DFT results

With r2SCAN, we obtain for ferroelectric Pca21-phase ZrO2 with uncompensated V_O (4.69% of O sites) (zero stress, Zr32O61 supercell, homogeneous polarization switching via the tetragonal phase) (remark: not checked against measurements) a polarization switching barrier of 41.7 meV per formula unit, an energy of the switched state referenced to the as-built state, dopants staying on the same sites of 0.0 meV per formula unit and a spontaneous polarisation along c, taken as half the switched charge of 54.7 μC cm⁻². Calculations on the reaction Ni* + Cl* + HBr(g) → NiBr* + HCl(g) at a top Ni atom (originally bonded to 5 Cl) on NiCl2(10-14) (1.44 nm² cell) with HSE06-D3(BJ)//r²SCAN+rVV10 (remark: not checked against measurements) yield an energy of reaction for ligand uptake of -0.19 eV. With collision theory for hard spheres 5 Å across, we obtain for the gas-phase reaction between MoF5 and SiH2 yielding the insertion product Mo(SiH2F)F4 (remark: not checked against measurements; no saddle was found, and the real rate may be far lower; one step's saddle wasn't found in DFT; may be far slower at low pressure) a log10 k∞ at 100 °C (upper limit, k∞ in cm³ molecule⁻¹ s⁻¹) of -9.4, a log10 k∞ at 200 °C (upper limit, k∞ in cm³ molecule⁻¹ s⁻¹) of -9.3, a log10 k∞ at 300 °C (upper limit, k∞ in cm³ molecule⁻¹ s⁻¹) of -9.3 and a log10 k∞ at 400 °C (upper limit, k∞ in cm³ molecule⁻¹ s⁻¹) of -9.2. With ωB97M-V/C-PCM//B3LYP-D4, we obtain for the rupture of the Si–N bond of Si(NH2)3-N(SiH3)2 (a model cluster for silicon nitride) by a water molecule with the aid of ethane-1,2-diamine in aqueous solution (microsolvated by 3 extra waters, 1 mol/L etchant, associative route) (remark: this method missed its lab check; probably overstates the barrier, as another protonated group would leave first; ωB97M-V's Si-N barriers are far below those from measured etch rates) a Gibbs energy of activation at 25 °C taken as the largest increase from the reactants or any preceding minimum on or off the reaction path of 84.2 kJ mol⁻¹ and a decadic logarithm of the Eyring–Polanyi rate per bond in s⁻¹ at 25 °C with etchant at 1 mol dm⁻³ of -2.0.